Simulation summary

With PBEsol + non-self-consistent spin-orbit coupling on rescaled r²SCAN geometries, we obtain for a free-standing 2.96 nm thick (101) film of MoSi2 [I4/mmm] (30 atomic layers, both faces Si-terminated and cut 0.99 Å above the next Mo layer) a N(EF) of 0.230 states/(eV atom). Calculations on a free-standing 3 nm thick (010) film of NiSi [Pnma] (18 atomic layers) with RPBE on rescaled r²SCAN geometries yield a N(EF) of 0.305 states/(eV atom). With GGA-PBEsol, we obtain for randomly placed Ta vacancies in TaC [Fm-3m] (12.0 per 100 lattice sites, or 24% of the Ta sites) (remark: some light atoms bonded to each other) a N(EF) of 0.31 states/(eV atom). Calculations on P randomly substituted for Si in cobalt monosilicide [#198] (c = 6.2/100 per lattice site, or 12% relative to Si sites only) with LDA on PBEsol geometries yield a N(EF) of 0.29 states/(eV atom). Calculations on a substrate-free layer, 0.63 nm thick, parallel to the (001) plane of iridium monosilicide [#62] (8 atomic layers, Si termination top and bottom, bulk-truncated d12(Si–Ir) = 0.89 Å) with PBEsol on rescaled r²SCAN geometries yield a N(EF) of 0.403 states/(eV atom). Calculations on Si randomly substituted for Co in cobalt [#194] (c = 3.1/100 per lattice site, FM starting guess) with LDA on PBEsol geometries yield a N(EF) of 0.88 states/(eV atom). Calculations on a free-standing 0.46 nm diameter [100] nanowire of Al3Ti [I4/mmm] (D022 structure, 4 atoms per repeat, as Al3Ti) with r²SCAN (remark: magnetic here, unlike the bulk, perhaps spuriously; functionals differ widely on its moments; another spin state competes) yield a Fermi-level density of states D(EF) after broadening (EF lying in the energy gap) of 0.0214 states/(eV atom). With PBEsol on rescaled r²SCAN geometries, we obtain for a substrate-free layer, 0.35 nm thick, parallel to the (001) plane of dinickel silicide [#62] (6 atomic layers, Ni termination top and bottom, bulk-truncated d12(Ni–Si) = 0.64 Å) a N(EF) of 0.532 states/(eV atom). Calculations on a free-standing [110] nanowire (d = 0.47 nm) of scandium trialuminide [#221] (wire stoichiometry Al4Sc2, 6 atoms in the 1D unit cell) with PBEsol on rescaled r²SCAN geometries yield a N(EF) of 0.852 states/(eV atom). With r²SCAN, we obtain for a substrate-free layer, 0.65 nm thick, parallel to the (110) plane of zirconium nitride [#225] (4-layer slab) (remark: magnetic here, unlike the bulk, perhaps spuriously; functionals differ widely on its moments) a N(EF) of 0.438 states/(eV atom). With r²SCAN, we obtain for a free-standing [100] nanowire (d = 0.83 nm) of titanium nitride [#225] (wire stoichiometry Ti12N12, 24 atoms in the 1D unit cell) a N(EF) of 0.340 states/(eV atom). With GGA-PBEsol, we obtain for Cl randomly substituted for N in tantalum nitride [#187] (c = 2.9/100 per lattice site, or 6% relative to N sites only) a N(EF) of 0.14 states/(eV atom). Calculations on a substrate-free layer, 0.63 nm thick, parallel to the (110) plane of ruthenium aluminide [#221] (3 layers of atoms, upper face decorated with ordered chlorine adatoms at an areal density of 7.9 nm⁻²) with PBEsol on rescaled r²SCAN geometries (remark: functionals differ widely on its moments) yield a density of states at the Fermi energy per conductor atom of 0.758 states/(eV atom). With PBEsol on rescaled r²SCAN geometries, we obtain for a free-standing 1.69 nm diameter [100] nanowire of Mo [Im-3m] (45 atoms per repeat) a N(EF) of 0.957 states/(eV atom). Calculations on a substrate-free layer, 4 nm thick, parallel to the (110) plane of rhodium aluminide [#221] (19-layer slab) with RPBE on rescaled r²SCAN geometries yield a N(EF) of 0.275 states/(eV atom). Calculations on a free-standing [001] nanowire (d = 0.77 nm) of tungsten disilicide [#139] (wire stoichiometry W9Si18, 27 atoms in the 1D unit cell) with r²SCAN (remark: magnetic here, unlike the bulk, perhaps spuriously; not relaxed again in its lowest spin state; another spin state competes) yield a N(EF) of 0.693 states/(eV atom). With r²SCAN on PBEsol geometries, we obtain for Si randomly substituted for Rh in rhodium [#225] (c = 5.8/100 per lattice site) a N(EF) of 1.1 states/(eV atom). With LDA on PBEsol geometries, we obtain for H randomly substituted for N in ditantalum nitride [#164] (c = 6.1/100 per lattice site, or 18% relative to N sites only) a N(EF) of 0.46 states/(eV atom). Calculations on randomly distributed C interstitials in titanium [#194] (c = 12.0/100 per lattice site) with GGA-PBEsol yield a N(EF) of 0.90 states/(eV atom). Calculations on antisite disorder in VSi2 [P6222] (long-range order parameter 0.76, where 1 is ordered and 0 random) with LDA on PBEsol geometries yield a N(EF) of 0.51 states/(eV atom) and an E − E_perfect per atom of 0.215 eV per atom. Calculations on a free-standing [110] nanowire (d = 0.98 nm) of platinum [#225] (periodic cell containing 14 atoms) with GGA-PBEsol yield a N(EF) of 1.23 states/(eV atom). Calculations on a substrate-free layer, 1.29 nm thick, parallel to the (100) plane of nickel monoaluminide [#221] (9 atomic layers thick, Al-terminated top and bottom, top side covered with 6.1 ordered Cl adatoms per nm²) with RPBE on rescaled r²SCAN geometries yield a density of states at the Fermi energy per conductor atom of 0.500 states/(eV atom). With RPBE on rescaled r²SCAN geometries, we obtain for a substrate-free layer, 0.19 nm thick, parallel to the (100) plane of AlMo3 [#223] (1 atomic layer, both faces Al/Mo-terminated) (remark: functionals differ widely on its moments) a N(EF) of 1.10 states/(eV atom). With PBEsol + non-self-consistent spin-orbit coupling on rescaled r²SCAN geometries, we obtain for a free-standing 0.86 nm diameter [110] nanowire of RhSi [P213] (30 atoms per repeat, as Rh15Si15) (remark: functionals differ widely on its moments) a N(EF) of 0.526 states/(eV atom). With PBEsol on rescaled r²SCAN geometries, we obtain for a substrate-free layer, 0.8 nm thick, parallel to the (100) plane of aluminum [#225] (4-layer slab) a N(EF) of 0.427 states/(eV atom). Calculations on a substrate-free layer, 1.17 nm thick, parallel to the (10-10) plane of ruthenium [#194] (10 atomic planes, Ru termination top and bottom with bulk-truncated d12 = 0.78 Å, ordered O adsorption on the top side, coverage 8.7 atoms/nm²) with RPBE on rescaled r²SCAN geometries (remark: functionals differ widely on its moments) yield a density of states at the Fermi energy per conductor atom of 1.05 states/(eV atom). With r²SCAN on PBEsol geometries, we obtain for antisite disorder in TiAl [P4/mmm] (long-range order parameter 0.49, where 1 is ordered and 0 random) a N(EF) of 0.83 states/(eV atom) and an E − E_perfect per atom of 0.131 eV per atom. Calculations on a substrate-free layer, 1.23 nm thick, parallel to the (111) plane of cobalt disilicide [#225] (12-atomic-layer slab, Si-terminated on both sides, unrelaxed spacing of 0.77 Å to the subsurface Co layer, ordered Cl adlayer of 8.2 atoms/nm² on the top surface) with RPBE on rescaled r²SCAN geometries yield a density of states at the Fermi energy per conductor atom of 0.428 states/(eV atom). With RPBE on rescaled r²SCAN geometries, we obtain for a substrate-free layer, 0.48 nm thick, parallel to the (111) plane of gold [#225] (2-layer slab) a N(EF) of 0.326 states/(eV atom). Calculations on structurally amorphous CaSi (amorphized by a melt-quench cycle) with r²SCAN on PBEsol geometries (remark: a learned potential made the glass) yield a DOS at the Fermi level of 0.29 states/(eV atom) and an energy above the Cmcm crystal of 0.208 eV/atom. With GGA-PBEsol, we obtain for amorphous Pd2Si (melt-quenched) (remark: a learned potential made the glass) a DOS at the Fermi level of 0.31 states/(eV atom) and an energy above the P-62m crystal of 0.151 eV/atom. With r²SCAN on PBEsol geometries, we obtain for Si randomly substituted for Pt in diplatinum silicide [#139] (c = 6.1/100 per lattice site, or 9% relative to Pt sites only) (remark: even the perfect host changes shape in PBEsol, so it may not keep this structure; many defects may have changed form on relaxing; a cell changed shape, which a film might not allow) a N(EF) of 0.33 states/(eV atom).